Q: What does HSE06 give for CrWO4 [C2/m]?
A: The calculated E_g^dir is 2.02 eV.

Q: What does r²SCAN+U give for Ni5SiO8 [C2/m]?
A: The shear modulus G is 68 GPa and the Young's modulus of elasticity is 184 GPa.